the reaction Ru(dmbd)(CO)3* → Ru(dmbd)(CO)2* + CO* on Al-terminated RuAl(100) precovered with 4.3 C2H5 per nm², 1.61 nm² cell, dmbd: 2,3-dimethylbutadiene; rev-vdW-DF2 (remark: the saddle has no imaginary mode on a rigid slab); breaking Ru-C bond distance at the TS: 3.03 Å; net adsorbate charge at the transition state from Bader analysis: -2.43 e; ΔE_ZPE‡ for the forward reaction: -0.05 eV